DFT results

Compound  Space group  Case  Method  Remark  Result
Ge2Te3  R-3m  -  rev-vdW-DF2  -  cell volume per atom 27.3 Å³/atom
V3MoO6 (vanadium molybdenum oxide)  Ia-3  (111) surface, on: cation  r2SCAN+U  -  cation-site NH3 adsorption energy -1.36 eV
YGa6  P4/nbm  -  r2SCAN+rVV10  -  mass density 6.46 g/cm3; decomposition energy ΔE_d (compound minus competing phases) -12 meV/atom; cohesive energy (E_coh) 3.58 eV/atom; electronic density of states at the Fermi level N(E_F) 0.14 per eV per atom
TbFe2GeN  Cmcm  -  DFT (r2SCAN)  4f moments left out  total magnetic moment per atom 0.00 μB per atom
KLi2S4Sb  I-42m  -  r2SCAN's harmonic phonons, and in part a learned potential's expansion of a structure that it relaxed and DFT didn't  -  band gap shift due to zero-point motion, with phonons from r2SCAN -250 meV; zero-point plus thermal band-gap renormalisation at 300 K (r²SCAN phonons) -412 meV; rate of band-gap change with temperature around 300 K, using r2SCAN lattice dynamics -0.882 meV/K
Hf2Bi intermetallic  I4/mmm  (001) surface, slab: large  DFT (r2SCAN)  -  r2SCAN-calculated fluorine adsorption energy ΔE_F -2.114 eV
Zn3(AsO4)2 (zinc arsenate)  P2_1/c  -  hybrid DFT (HSE06)  -  ΔH_f -1.45 eV/atom
CdGe12Ni7O32  Cm  -  r2SCAN+U  -  mass density 5.86 g/cm3; decomposition energy ΔE_d (compound minus competing phases) 78 meV/atom